Calculated properties

- a-InGaZnO4 at a low density of 5.24 g/cm³, In atom (bonded to 5 O; 3.97 Å from the defect) at an O vacancy (charge 0; the missing O was bonded to 2 In and 2 Zn; nearest metals In at 1.5 Å, Zn at 2.3 Å, In at 2.3 Å, Zn at 3.3 Å and Ga at 3.4 Å): r²SCAN (remark: not checked against measurements; a learned potential made the glass; with the core hole its sign may differ) initial-state In 1s core-level shift (CLS) from the mean In binding energy in the defect-free film 0.00 eV, initial-state In 1s core-level shift (CLS) from the same atom's binding energy in the pristine structure -0.35 eV